formula	symmetry	system	functional	remark	electron effective mass m* [mₑ]
hexagonal LuPbAsI2	P-6m2, #187	-	r2SCAN+rVV10	-	1.17
tetragonal LiZn2InTe4	I-42m, #121	at 0.5 GPa	DFT-PBE	-	0.13
trigonal InGaAlN3	P3m1, #156	-	DFT-PBEsol	-	0.27
monoclinic Sc2InAl2N5	C2/m, #12	-	rev-vdW-DF2	-	0.54
GeSi2N4	P21/m	+3% biaxial strain in the (001) plane	GFN1-xTB (tight binding)	-	1.29
hexagonal Ge3Hf3N8	P-6, #174	-	TPSS	-	0.32
monoclinic YIn2BN4	Cm, #8	at 6 GPa	AM05	-	0.27
monoclinic Rb4Pd3Ni3S8	C2, #5	+2% biaxial strain in the (001) plane	DFT-PBE	doubtful	1.08
MgCdZn2O4	P3m1	-	DFT (r2SCAN)	-	0.25
ScSbSe3	R3m	-	PBE+D3(BJ)	-	0.76
orthorhombic Al7P3Sb4	Imm2, #44	-	PBEsol+D3(BJ)	-	0.28
Bi2Te2Se	-	sheet, -0.8% biaxial strain in its plane	DFT-PBEsol	-	0.09
monoclinic GeSi2	Cm, #8	at 2 GPa	AM05	doubtful	0.29
monoclinic SnBeS2	Cm, #8	-	DFT (LDA)	-	0.48
Ge3N4	P31c	-	LAK	-	0.26
monoclinic YNbO4	P2/c, #13	-	DFT-PBEsol	-	1.78